## HfZrO4 in Pc, Mg on Hf's site next to W on Hf's site, polar orthorhombic phase, Hf and Zr in alternate (001) planes, charge -2, spin 1, about C1 symmetry, nucleus: W with 7 O at 2.02 to 2.29 Å, part of the defect and with the most spin
DD-PBE0 on HSE06 geometries results
remark: transition-metal guests' couplings missed their lab check; the orbital term is left out, and may be large; the isotropic part lacks core polarization
dipolar hyperfine constant T(¹⁸³W) (A∥ = A_iso + 2T): 9.68 MHz